First-principles data

Formula	Symmetry	Functional	Specific heat at constant volume at 298 K [J/(g K)]
orthorhombic Ba₂CoSe₂O₆Cl₂	#58	r²SCAN+U	0.407
melilite-type ZnBa₂Ge₂O₇	-	r²SCAN	0.392
cubic MgO	#225	r²SCAN	0.907
Sr2Bi2Se5	P-3m1	r²SCAN+rVV10	0.221
rhombohedral SnCaS₃	#148	r²SCAN	0.448
Cs2NaBi	P63/mmc	r²SCAN+rVV10	0.198
orthorhombic V₂Co₃O₈	#36	r²SCAN+U	0.597
orthorhombic BiCa₂Na₃O₆	#70	r²SCAN	0.552
monoclinic SnPtSe₄	#12	r²SCAN+rVV10	0.226
FeSbO4	Cmmm	r²SCAN+U	0.454
orthorhombic LaCN₂F	#63	r²SCAN	0.459
monoclinic GaZnCuSe₃	#8	r²SCAN	0.325
rhombohedral Rb₂CdSe₂O₆	#166	r²SCAN	0.417
LiSmO2	P21/c	r²SCAN	0.416
tetragonal BeAg₂SiTe₄	#82	r²SCAN+rVV10	0.241
monoclinic Ba₂SrB₂O₆	#12	r²SCAN	0.406
monoclinic Ni₂BiBP₂O₁₀	#11	r²SCAN+U	0.460
triclinic V₃BaO₈	#2	r²SCAN+U	0.530
tetragonal BeCu₂GeS₄	#121	r²SCAN	0.511
Ba3In2O5Se	P4/mmm	r²SCAN	0.302
half-Heusler IrHfSb	#216	r²SCAN	0.146
monoclinic CsSrN₉	#15	r²SCAN	0.553
Cs2HAsO4·2H2O	P21/c	r²SCAN	0.472
monoclinic GeSiSe₃	#12	r²SCAN+rVV10	0.339